DFT results

r2SCAN run on Al2Ca5P6 (Pbam) finished: αe = 0.735, polaron binding energy E_pol (electron) = 29 meV, electron polaron mass = 0.53 mₑ, Fröhlich coupling constant α for holes = 1.08, polaron binding energy for holes = 42 meV, m_pol (holes) = 0.88 mₑ
r2SCAN run on CsAlSiO4 (Pna21) finished: αe = 3.49, polaron binding energy E_pol (electron) = 145 meV, electron polaron mass = 0.93 mₑ, mean LO phonon frequency ωLO = 39 meV
r2SCAN run on HfTa(PO4)3 (R3c) finished: αe = 5.37, polaron binding energy E_pol (electron) = 477 meV, Fröhlich coupling constant α for holes = 9.93, mean LO phonon frequency ωLO = 82 meV
r2SCAN run on Sn3Sr2O8 (P63mc) finished: αe = 1.66, polaron binding energy E_pol (electron) = 104 meV, electron polaron mass = 0.49 mₑ, Fröhlich coupling constant α for holes = 8.88, mean LO phonon frequency ωLO = 61 meV